Calculated properties

CrHfN (P4/nmm), substitutional Mn impurity at the Cr site (Mn_Cr), 1 out of 8 by r²SCAN (remark: doubtful: the cells may be in different spin or electronic states, so their differences needn't come from the stated change) => substitution energy -1.61 eV
Cd₃S₂Se₃Zn₂ (Cm), substitutional I impurity at the Se site (I_Se) (next to 1 Cd and 3 Zn), 1 out of 9 by HSE => calculated largest eigenvalue gap in the neighborhood of the Fermi level 1.451 eV, calculated HOMO-LUMO energy gap ΔE_HL 0.000 eV
RhCo2Ni (I4/mmm), (100) surface, 5.4 Å film by PBEsol+DMFT => largest long-lived d-shell local moment in the paramagnetic state 1.584 Bohr magnetons, largest instantaneous d-shell magnetic moment 1.891 Bohr magnetons, mass enhancement m*/m 4.019
Ba₂FeO₆Ru (Fm-3m), substitutional Ir impurity at the Fe site (Ir_Fe), 1 out of 4 by r²SCAN (remark: not the ground state; doubtful: it includes the strain energy of another functional's geometry) => substitution energy 2.62 eV
(10-10)-oriented MnNiSe₂ surface (P-3m1), d_slab = 9.4 Å by PET-OMat-S (machine-learned potential) => surface energy γ 0.44 J m⁻²
Ba2MgAg3Zn4 (P-4m2) by r²SCAN => a 4.535 Å, unit cell dimension c 11.56 Å
Al₅Co₂Ni₂Rh (Amm2) by SCAN => DOS near E_F (about ±0.4 eV) 0.456 states/eV per atom
B₄C₄LaLu (P4/m) by SCAN => DOS near E_F (about ±0.4 eV) 0.175 states/eV per atom
AuCsSe₂Zn (C2/m), neutral Cs vacancy (V_Cs), supercell of 30 atoms by HSE => calculated largest eigenvalue gap in the neighborhood of the Fermi level 2.814 eV, calculated HOMO-LUMO energy gap ΔE_HL 0.000 eV
(11-20)-oriented InO₃Sc surface (R3m), d_slab = 5.1 Å by GGA-PBEsol => ionization potential 5.99 eV
BaHf₃N₄ (P6₃/mmc), substitutional C impurity at the N site (C_N) (3-fold site), 1 out of 24 by PET-OMat-S (machine-learned potential) => substitution energy 2.55 eV
(100)-oriented MgN₄Zr₃ surface (I4/mmm), d_slab = 6.8 Å by r²SCAN => surface energy γ 1.50 J m⁻²
Ruddlesden-Popper Ba₂O₄Zr (I4/mmm), substitutional Ta impurity at the Ba site (Ta_Ba), 1 out of 10 by GGA-PBEsol (remark: doubtful: the moment doesn't fit the electron count, so bands are partly filled on this k-mesh) => cell spin magnetic moment 2.778 Bohr magnetons, largest atomic spin magnetic moment 0.131 Bohr magnetons
ClSbSe (P2₁/m), nanosheet, 1-layer-thick film by PBEsol+D3(BJ) => directional harmonic mean hole mass ⟨1/m_h*⟩⁻¹ 0.836 m_0
Mg₆S₅Se (C2/m), substitutional Te impurity at the Se site (Te_Se), 1 out of 6 by r2SCAN+D4 (remark: doubtful: it includes the strain energy of another functional's geometry) => substitution energy 1.60 eV
Ge₅NbSi₃Ti₃ (P2), neutral Nb-on-Ge antisite (Nb_Ge) (next to 8 Ge, 2 Nb, 1 Si and 3 Ti), 36-atom supercell, elemental reference states by PET-OMAD-S (machine-learned potential) => defect formation energy 1.31 eV